First-principles data

DFT-PBE predicts that the (111) surface plane of fluorite-type CoSi₂ (Fm3̄m) (9.3 Å slab) has a surface energy per unit area of 1.51 J/m².
DFT-r2SCAN gives the (001) surface of α-cristobalite SiO2 (P41212) (8.9 Å film) a surface energy per unit area of 2.22 J/m². When SiO2 (phase not stated) is measured, the mean surface energy is 0.287 J/m² (surface free energy in vacuo).
PET-OMAD-S (machine-learned potential) predicts that the (11-20) surface of MoP (P-6m2) (9.6 Å film) has a surface energy per unit area of 2.55 J/m².
rigid-ion Morse (force field) predicts that the (010) surface plane of MgZn₃O₄ (Cm) (4.9 Å slab) has a surface energy per unit area of 1.27 J/m².
non-SCC DFTB+LJ (tight binding) gives the (110) surface plane of BN (F4̄3m) (6.4 Å slab) a surface energy per unit area of 1.77 J/m².
DFT-PBEsol predicts that the (001) surface plane of FeCrSi₂ (P2₁) (4.5 Å slab) has a surface energy per unit area of 2.47 J/m².
DFT-PBE gives the (110) surface plane of Mo (Im3̄m) (4.5 Å slab) a surface energy per unit area of 2.73 J/m². Experimentally, Mo (bcc, Im-3m) has a mean surface energy of 2.2 J/m².
r²SCAN+rVV10 predicts that the (112̄0) surface plane of wurtzite MgTe (11.4 Å slab) (remark: doubtful: it includes the strain energy of another functional's geometry) has a surface energy per unit area of 0.44 J/m².
DFT-r2SCAN gives the (100) surface plane of BaPtSi₃ (I4mm) (6.6 Å slab) (remark: doubtful: it includes the strain energy of another functional's geometry) a surface energy per unit area of 0.87 J/m².
DFT (LDA) gives the (101̄0) surface plane of wurtzite ZnS (6.6 Å slab) a surface energy per unit area of 0.59 J/m².
PET-OMat-S (machine-learned potential) gives the (010) surface plane of alpha′-Ga₂S₃ (Cc) (13.1 Å slab) a surface energy per unit area of 0.40 J/m².
DFT-r2SCAN predicts that the (11-20) surface of V2AlC MAX phase (P63/mmc) (5.8 Å film) (remark: doubtful: it includes the strain energy of another functional's geometry) has a surface energy per unit area of 2.92 J/m².
DFT-PBEsol gives the (001) surface plane of monoclinic ZrO₂ (10.4 Å slab) a surface energy per unit area of 1.53 J/m². As measured, ZrO2 (monoclinic, P21/c) has a mean surface energy of 2.9 J/m² (surface enthalpy, hydrated surface, averaged over facets, calorimetry on nanoparticles).
DFT-PBEsol gives the (100) surface plane of Zn₆SeTe₅ (C2) (12.7 Å slab) a surface energy per unit area of 0.33 J/m².
DFT-PBE gives the (100) surface plane of MgZr₂TiBi₂ (Immm) (8.3 Å slab) a surface energy per unit area of 0.89 J/m².
DFT (LDA) gives the (001) surface of C49 TiSi2 (Cmcm) (3.6 Å film) (remark: doubtful: it includes the strain energy of another functional's geometry) a surface energy per unit area of 2.05 J/m².
DFT-PBEsol gives the (111) surface plane of L12 HfAl₃ (21.1 Å slab) a surface energy per unit area of 1.15 J/m².
PW91 gives the (110) surface of NbN (I41md) (6.2 Å film) (remark: doubtful: it includes the strain energy of another functional's geometry) a surface energy per unit area of 2.73 J/m².
DFT-PBE predicts that the (110) surface plane of MoReS₂Te₂ (Imm2) (15.0 Å slab) (remark: doubtful: it includes the strain energy of another functional's geometry) has a surface energy per unit area of 0.41 J/m².
DFT-PBE gives the (110) surface of Ta2Nb3CN4 (I4/mmm) (6.6 Å film) (remark: doubtful: it includes the strain energy of another functional's geometry) a surface energy per unit area of 1.41 J/m².
MACE-MPA-0 (machine-learned potential) predicts that the (010) surface plane of GaAl₄P₄As (Cm) (3.9 Å slab) has a surface energy per unit area of 0.71 J/m².
PET-OMAD-S (machine-learned potential) predicts that the (100) surface plane of NaZnSb (P4/nmm) (4.5 Å slab) has a surface energy per unit area of 0.39 J/m².
DFT (LDA) gives the (112̄0) surface plane of Y₂Ni₂SiTe (R3m) (6.4 Å slab) a surface energy per unit area of 1.49 J/m².
PET-MAD-S 1.6 (machine-learned potential) gives the (112̄0) surface plane of InGa₃As₂Sb₂ (P3m1) (4.3 Å slab) a surface energy per unit area of 0.38 J/m².
SevenNet-0+D3(BJ) (machine-learned potential) predicts that the (112̄0) surface plane of CdZnS₂ (P3m1) (3.9 Å slab) has a surface energy per unit area of 0.48 J/m².
DFT-r2SCAN gives the (112̄0) surface plane of BeGeAs₂ (R3m) (7.6 Å slab) (remark: doubtful: it includes the strain energy of another functional's geometry) a surface energy per unit area of 0.81 J/m².
DFT-PBEsol predicts that the (112̄0) surface plane of Si₂CGe (P3m1) (6.8 Å slab) has a surface energy per unit area of 0.46 J/m².
PET-OMat-S (machine-learned potential) gives the (010) surface of Ti3MoN2 (Imm2) (8.3 Å film) a surface energy per unit area of 1.79 J/m².
PET-OMat-S (machine-learned potential) predicts that the (112̄0) surface plane of Al₅AsSb₄ (R3m) (6.4 Å slab) has a surface energy per unit area of 0.56 J/m².
DFT-PBE gives the (112̄0) surface plane of NaNbO₂ (P6₃/mmc) (4.5 Å slab) a surface energy per unit area of 1.68 J/m².
PET-MAD-S 1.6 (machine-learned potential) predicts that the (0001) surface plane of beta-Sn₃N₄ (P6₃/m) (6.9 Å slab) has a surface energy per unit area of 1.69 J/m².
r²SCAN+D4 gives the (112̄0) surface plane of LaHg₂ (P6/mmm) (5.0 Å slab) (remark: doubtful: it includes the strain energy of another functional's geometry) a surface energy per unit area of 0.98 J/m².